Computed values

According to DFT-PBEsol, a (010) slab of orthorhombic ordered Sn0.25Si0.25Ge0.5 [Fmm2] (4.9 Å film, hydrogen-capped) has a γ (relative to bulk and molecular H2) of 0.455 J/m^2. According to PBE+D3, rhombohedral LaGaO3 (remark: doubtful: it includes the strain energy of another functional's geometry) has a ΔE_f of -2.71 eV atom⁻¹. At the PET-OMAD-S (machine-learned potential) level, a neutral Ti vacancy (site 2 of 2) in Ti2TaNbC4 [P2/m] (32-atom cell, from the pure elements) shows a ΔE_f of 6.94 eV. According to WC, substitutional Zr on the Hf site in monoclinic HfTi2NbN4 [C2/m] (25% Zr) (remark: doubtful: a reported test of magnetic order or of stability may not show what is said of it) has an electronic DOS in a window of about ±0.4 eV centered on the Fermi energy of 0.383 states/eV per atom.